First-principles data

Within r2SCAN+rVV10, Nb2O5 (100) (C2/c)/RbAgO (101) (I4/mmm) is found to have a work of separation W_sep of 0.816 J/m^2, a shortest nearest-neighbour distance across the interface of 1.92 Å and an interface dipole barrier of 2.91 eV. YP (100) (Fm-3m)/NiSb2 (010) (Pnnm), lattice match 4 was studied in r2SCAN+rVV10, where its work of separation W_sep equals 0.931 J/m^2, its shortest nearest-neighbour distance across the interface equals 2.54 Å and its Φ(YP) − Φ(NiSb2) equals -0.694 eV. In (110) (I4/mmm)/MgB2 (10-10) (P6/mmm), lattice match 3 was studied in r2SCAN+rVV10, where its work of separation W_sep equals 1.62 J/m^2, its shortest nearest-neighbour distance across the interface equals 2.32 Å and its Φ(In) − Φ(MgB2) equals -0.666 eV. Within r2SCAN+rVV10, Mo2C (101) (Pbcn)/CaAgP (0001) (P-62m) (remark: this method failed a lab check: work of separation) is found to have a work of separation W_sep of 2.61 J/m^2. Within r2SCAN+rVV10, ZrS2 (0001) (P-3m1)/SnO (001) (P4/nmm) is found to have a work of separation W_sep of 0.253 J/m^2, a shortest nearest-neighbour distance across the interface of 3.63 Å and an interface dipole barrier of 1.18 eV. P4/mmm FePd(101) on P63/mmc Ru(0001) was studied in r2SCAN+rVV10, where its work of separation W_sep equals 4.75 J/m^2, its shortest nearest-neighbour distance across the interface equals 2.64 Å and its Φ(FePd) − Φ(Ru) equals -0.461 eV. In (110) (I4/mmm)/HfSi (210) (Pnma), lattice match 3 was studied in r2SCAN+rVV10, where its work of separation W_sep equals 1.47 J/m^2, its shortest nearest-neighbour distance across the interface equals 2.72 Å and its Φ(In) − Φ(HfSi) equals -0.113 eV. Within r2SCAN+rVV10, Pb (100) (Fm-3m)/Si (100) (Fd-3m) (remark: this method failed a lab check: work of separation) is found to have a work of separation W_sep of 1.26 J/m^2.